{"compound": "chalcopyrite ZnSnP2", "space_group": "I-42d", "system": "temperature: 300, doping: 18", "method": "scattering in proportion to the density of states in r2SCAN with spin-orbit coupling", "Seebeck coefficient with 10¹⁸ electrons per cm³ at 300 K, with scattering in proportion to the density of states [μV/K]": -159, "Seebeck coefficient with 10¹⁸ holes per cm³ at 300 K, with scattering in proportion to the density of states [μV/K]": 421}
{"compound": "PtI2", "space_group": "P21/c", "system": "temperature: 300, doping: 18", "method": "scattering in proportion to the density of states in r2SCAN", "Seebeck coefficient with 10¹⁸ electrons per cm³ at 300 K, with scattering in proportion to the density of states [μV/K]": -424, "Seebeck coefficient with 10¹⁸ holes per cm³ at 300 K, with scattering in proportion to the density of states [μV/K]": 530}